With LDA, we obtain for Al3As4In2P (space group Cm, No. 8) a conduction-band effective mass of 0.07 m₀.
Calculations on BaO9Sr2Zr3 (space group P-3m1, No. 164) with PBE yield a conduction-band effective mass of 0.50 m₀.
With PBEsol, we obtain for CsLiCrO4 (space group F-43m) (+3% biaxial strain in the (111) plane) a strain energy per atom of 6.818 meV atom⁻¹ and a direction-averaged in-plane stress σ_ip (positive for tension) of 1.825 GPa.
With PBE, we obtain for BaGeNi2Pb (space group I4mm, No. 107) a formation enthalpy of -0.30 eV per atom.